| Crystal | Symmetry | System | Functional | Result |
|---|---|---|---|---|
| V<sub>6</sub>CN<sub>5</sub> | P2/m, #10 | +2% biaxial strain in the (001) plane, other dimensions held | r2SCAN | average nearest-neighbor distance 2.056 angstrom; minimum first-shell coordination distance d<sub>min</sub> of N 2.063 angstrom; longest center-to-vertex distance in the N coordination polyhedron 2.156 angstrom |
| NiPt | Pm-3m, #221 | - | r2SCAN | average DOS within approximately ±0.2 eV of the Fermi level 1.421 states/eV per atom |
| Pb<sub>3</sub>ZrNb<sub>2</sub>O<sub>9</sub> | P4mm, #99 | -0.8% uniaxial strain along [001] | r2SCAN | average DOS within approximately ±0.4 eV of the Fermi level 0.284 states/eV per atom; strain energy per atom 0.683 meV per atom; applied uniaxial stress (σ > 0 for tension) -1.898 GPa |
| magnesium tin nitride | R3m, #160 | on the lattice of MgGeN2 | BLYP | lowest Γ-point phonon frequency excluding acoustic modes (imaginary reported as negative) 87.67 cm⁻¹ |
| Fe<sub>2</sub>CoNi | P4/mmm, #123 | -0.5% uniaxial strain along [001] | LDA | computed bandgap energy 0.00 eV |
| Sc2GaAlN4 | C2/m | - | PBE | E<sub>f</sub> -1.20 eV per atom |
| 211 MAX phase Nb<sub>2</sub>AlC | - | -3% biaxial strain in the (11-20) plane, other dimensions held | MACE-MPA-0 (machine-learned potential) | strain energy per atom 33.66 meV per atom; average of the two in-plane principal stresses (tension taken as positive) -13.52 GPa |
| CdZn<sub>3</sub>S<sub>2</sub>Se<sub>2</sub> | Cmm2, #35 | +0.8% biaxial strain in the (100) plane | PBEsol | computed bandgap energy 1.13 eV |
| TaInSe2 | P-6m2 | - | SevenNet-0 (machine-learned potential) | E<sub>f</sub> -0.66 eV per atom |
| BAlNP | P3m1, #156 | - | HSEsol | computed bandgap energy 0.00 eV |
| CuAu-ordered Al<sub>0.5</sub>In<sub>0.5</sub>As | - | -0.8% uniaxial strain along [110] | PBE | average electron effective mass 0.06 m₀ |
| ZrWSiN | R3m | - | LDA | unit-cell edge length a 3.169 angstrom; c 18.93 angstrom; mass density 9.594 g/cc; average nearest-neighbor distance 2.255 angstrom; minimum first-shell coordination distance d<sub>min</sub> of Si 2.606 angstrom; longest center-to-vertex distance in the Si coordination polyhedron 2.845 angstrom |